Simulation summary

[HSE06 hybrid DFT] LiAgTaNbO6 (R3): computed E_gap = 3.85 eV
[GGA-PBEsol] PbCdSn2S4 (C2/m): wavenumber of the lowest-lying optical phonon at the Brillouin zone centre (negative if imaginary) = 55.25 cm-1